First-principles data

Calculations on Ga<sub>2</sub>SrAs<sub>2</sub> (P2/m) with r2SCAN+rVV10 yield a shear modulus μ of 42 GPa and an elastic modulus (E) of 101 GPa.
Calculations on W<sub>2</sub>ScCsO<sub>8</sub> (P-3m1) with r²SCAN yield a shear modulus μ of 19 GPa and an elastic modulus (E) of 48 GPa.
Calculations on NdCrO3 (Pnma) with r2SCAN+U yield a shear modulus μ of 100 GPa and an elastic modulus (E) of 255 GPa.
Calculations on YFe10Si2 (Immm) with r²SCAN yield a shear modulus μ of 82 GPa and an elastic modulus (E) of 205 GPa.